Simulation summary

With r2SCAN, we obtain for Ba3Ca4Ag4 (Immm) a calculated Eg of 0.00 eV. With HSE06, we obtain for Cs2Li2SiSe4 (P-1) a calculated Eg of 3.32 eV. Calculations on TaTe4I (P-1) with r2SCAN+rVV10 yield a calculated Eg of 0.44 eV. Calculations on CeUPo4 (Imm2) with HSE06 yield a calculated Eg of 0.00 eV. With HSE06, we obtain for AlSiSe3 (P-31m) a calculated Eg of 2.52 eV. With r2SCAN+U, we obtain for K3Ba2NpO6 (C2/m) a calculated Eg of 1.68 eV. With HSE06, we obtain for RbK3Cu2As2 (Pm) a calculated Eg of 1.81 eV. Calculations on LiPb2YTe4 (P2/m) with HSE06 yield a calculated Eg of 1.31 eV. Calculations on Y2BiNpO8 (Cmmm) with r2SCAN yield a calculated Eg of 0.47 eV. Calculations on AcCrO4Cl (C2/m) with HSE06 yield a calculated Eg of 3.06 eV. With HSE06, we obtain for erbium cobaltate perovskite (remark: 4f levels left out) a calculated Eg of 3.21 eV. With r2SCAN, we obtain for Ca2TiNi3As4 (P-4m2) a calculated Eg of 0.00 eV.